{"formula": "Σ5 (210)[001] symmetric tilt coincidence-site-lattice boundary in CsCl-type RuAl with Ti occupying the Ru site", "case": "solute on the Ru site 0.5 Å away from the interface plane, boundary area of 1.19 nm² per solute atom", "xc": "DFT (r2SCAN)", "remark": "not checked against measurements", "segregation energy from a substitutional site in bulk RuAl (negative if bound) [eV]": -0.63}